Simulation summary

RPBE ΔSCF on r²SCAN+rVV10 geometries run on Mo(110)-(2×1) with 0.5 ML of O in threefold hollow sites, surface Mo atom (bonded to 2 O and 10 Mo, and to I of the adsorbate; 1.0 Å below the adsorbate-free surface's top heavy atom; one of 2 alike) beside reacted SiH2I2 (split into SiH2 (on O) and 2 × I (on Mo)), adsorption density 0.89 nm⁻² (remark: its lab check passed, but had no case like this; other products may be lower) finished: Mo 3d5/2 binding energy (referenced to the Fermi level, calibrated to one measured line) = 228.20 eV, XPS chemical shift of Mo 3d5/2 from the substrate component = 0.30 eV
RPBE ΔSCF on r²SCAN+rVV10 geometries run on bare Co(0001), Mo atom (in Cl4Mo; bonded to 4 Cl, and to 5 Co of the surface) of reacted MoCl5 (split into Cl4Mo (on Co) and Cl (on Co)), coverage 1.19 per nm² (remark: its lab check passed, but had no case like this; its calibration, in a metal, may not carry over; other products may be lower; about the mean of a spin-split line; less sure for a transition metal in a compound) finished: Mo 3d5/2 binding energy (referenced to the Fermi level, calibrated to one measured line) = 228.04 eV